{"compound": "ordered Ge0.25Si0.75", "space_group": "P-4m2", "system": "neutral Ge monovacancy (site 1 of 2), 48-atom cell, Si-rich growth conditions", "method": "PET-OMat-S (machine-learned potential)", "remark": "doubtful: a label or description may not fit the structure that was computed", "formation energy [eV]": 2.75}
{"compound": "Pd2NiAu3Sn6(110) slab", "space_group": "C2/m", "system": "4.0 Å thick", "method": "SOGGA", "remark": "doubtful: it includes the strain energy of another functional's geometry", "surface energy [J/m²]": 0.96}
{"compound": "Mg2CdHgTe4", "space_group": "I-4", "system": "P substituting for Te, 1 in 16", "method": "WC", "computed widest gap near the Fermi level [eV]": 1.185, "computed gap between filled and empty levels [eV]": 0.000}
{"compound": "KNa2YBr5Cl", "space_group": "P1", "method": "SCAN", "remark": "doubtful: it includes the strain energy of another functional's geometry", "formation energy [eV per atom]": -2.13}
{"compound": "Cu2P", "system": "thin (111)-oriented layer, thickness ~12 Å, Pd replacing the outermost Cu atoms", "method": "HLE17", "density of states within about 0.2 eV of the Fermi level [states/eV per atom]": 0.514}
{"compound": "Rb3TeF", "space_group": "Pm-3m", "system": "substitutional As impurity at the Te site, site fraction 1/7", "method": "r²SCAN", "net spin moment of the cell [μB]": 1, "largest spin moment on one atom [μB]": 0.776}
{"compound": "Ti5C4N", "space_group": "Immm", "method": "r²SCAN", "volume [Å³ per atom]": 10.0}
{"compound": "Lu2Te3", "space_group": "Fddd", "system": "(001) surface, 18.9 Å film", "method": "r²SCAN", "computed band gap [eV]": 1.12}
{"compound": "InGa3P3Sb", "space_group": "P3m1", "system": "(11-20) surface, 8.1 Å film", "method": "r²SCAN", "electron affinity [eV]": 3.77}
{"compound": "ordered GaP0.75As0.25", "space_group": "Cmc2_1", "method": "GAM", "computed widest gap near the Fermi level [eV]": 1.528, "computed gap between filled and empty levels [eV]": 1.528, "expt.": "GaP0.75As0.25 (alloy, F-43m): band gap = 2.12 eV (300 K, indirect, single-crystal epitaxial film, optical measurement)"}
{"compound": "Mg2MnO3", "space_group": "Immm", "system": "substitutional Au impurity at the Mn site, site fraction 1/6", "method": "r²SCAN", "substitution energy [eV]": 4.88}
{"compound": "Sb2Te2Se3", "space_group": "C2/m", "method": "SevenNet-l3i5+D3(BJ) (machine-learned potential)", "remark": "doubtful: it relaxed to a cell whose proportions differ from the given one's by over 8%", "shear modulus (Hill average) [GPa]": 8.22, "Young's modulus (Hill average) [GPa]": 20.95, "highest zone-centre vibration of the computed cell [cm⁻¹]": 215.1, "energy of mixing from Sb2Te5 and Sb2Se5 in the C2/m structure [meV/atom]": -24.27, "Poisson's ratio (Hill average)": 0.275}
{"compound": "SiO2", "space_group": "I-42d", "system": "substitutional Fe impurity at the Si site, 25% Fe substitution", "method": "optPBE-vdW", "remark": "doubtful: the cells may differ in a second way, such as a distortion that only some of them made, so their differences needn't come from the stated change", "largest spin moment on one atom [μB]": 3.169}
{"compound": "ZnVF5", "space_group": "C2/c", "method": "HSE06", "remark": "doubtful", "computed widest gap near the Fermi level [eV]": 3.553}
{"compound": "TaWMo2(010) slab", "space_group": "Imm2", "system": "4.5 Å thick", "method": "HISS", "density of states within about 0.2 eV of the Fermi level [states/eV per atom]": 0.939}
{"compound": "CrTiSiN(11-20) slab", "space_group": "R3m", "system": "5.8 Å thick", "method": "HISS", "net magnetic moment [μB per atom]": 0.85}
{"compound": "NiCu2Al", "space_group": "I4/mmm", "system": "substitutional Ge impurity at the Al site, 11.1% Ge substitution", "method": "LDA", "density of states within about 0.4 eV of the Fermi level [states/eV per atom]": 0.430}
{"compound": "Zr3RhN(110) slab", "space_group": "Cmcm", "system": "6.2 Å thick", "method": "r²SCAN", "mean distance to the nearest neighbour [Å]": 2.267, "distance between the film's outermost nuclei [Å]": 5.174, "shortest distance between two atoms [Å]": 2.091}
{"compound": "Rb2RhF6(11-20) slab", "space_group": "P-3m1", "system": "11.8 Å thick", "method": "HSE06", "net magnetic moment [μB per atom]": 0.11}
{"compound": "W4Os8Ga3Sn", "space_group": "I4/mmm", "method": "GGA-PBEsol", "remark": "doubtful: the cell and its end members may not have kept one structure", "energy of mixing from WOs2Ga and WOs2Sn in the P4/mmm structure [meV/atom]": 15.47}
{"compound": "Ca3AsP2", "space_group": "P-62m", "system": "neutral Ca-on-As antisite, 36-atom cell", "method": "r²SCAN", "largest shift of a host atom [Å]": 0.352}
{"compound": "WFeIr2(100) slab", "space_group": "I4/mmm", "system": "5.7 Å thick", "method": "PET-OMat-S (machine-learned potential)", "surface energy [J/m²]": 3.05}
{"compound": "Cu3Au-type TiPt3", "system": "substitutional Sn impurity at the Ti site, 12.5% Sn substitution", "method": "r²SCAN", "density of states within about 0.4 eV of the Fermi level [states/eV per atom]": 0.597}
{"compound": "rock-salt GaTe", "space_group": "Fm-3m", "method": "optB86b-vdW", "remark": "doubtful", "density of states within about 0.4 eV of the Fermi level [states/eV per atom]": 0.472}
{"compound": "CrIr5(10-10) slab", "space_group": "P-62m", "system": "4.1 Å thick", "method": "r²SCAN", "density of states within about 0.2 eV of the Fermi level [states/eV per atom]": 1.325, "spin polarisation near the Fermi level [%]": 36.05, "largest spin moment on one atom [μB]": 2.882}
{"compound": "CrPd9Ag2", "space_group": "P4/mmm", "system": "Cu substituting for Pd (site 1 of 4), 1 in 18", "method": "GGA-PBEsol", "remark": "not the ground state", "density of states within about 0.4 eV of the Fermi level [states/eV per atom]": 1.062, "spin polarisation near the Fermi level [%]": 20.98, "net spin moment of the cell [μB]": 5.469, "largest spin moment on one atom [μB]": 2.626}
{"compound": "AcZn2PN4", "space_group": "I-42m", "system": "neutral Zn monovacancy, 32-site supercell", "method": "GGA-PBEsol", "remark": "doubtful: the moment doesn't fit the electron count, so bands are partly filled on this k-mesh", "net spin moment of the cell [μB]": 0.785, "largest spin moment on one atom [μB]": 0.043}
{"compound": "ordered In0.2Ga0.8P", "space_group": "I-4m2", "method": "r²SCAN", "computed smallest direct gap [eV]": 1.735}
{"compound": "Cu4Hg2Si2Te3S5", "space_group": "Pm", "method": "HSE06", "formation energy [eV per atom]": -0.36}
{"compound": "CaY2Au2CuIn3(110) slab", "space_group": "Amm2", "system": "3.6 Å thick", "method": "HSE06", "work function [eV]": 3.16}
{"compound": "ScIn2S4", "space_group": "Imma", "system": "neutral S monovacancy (next to 2 In and 2 Sc), 28-site supercell", "method": "HSE03", "density of states within about 0.4 eV of the Fermi level [states/eV per atom]": 0.271}
{"compound": "TaW3Mo8", "space_group": "Immm", "system": "(001) surface, 9.4 Å film", "method": "GGA-PBEsol", "surface energy [J/m²]": 3.70}